1. Sr2Lu2O5 (space group P4/mmm): HSE06 cell parameter a 4.245 Å, c 8.053 Å, crystallographic density Dx 6.924 g cm⁻³, average nearest-neighbour interatomic distance 2.272 Å
2. CO2-III (space group Cmce): HISS computed Eg^dir 9.776 eV, reciprocal of the direction-averaged inverse hole effective mass 2.878 mₑ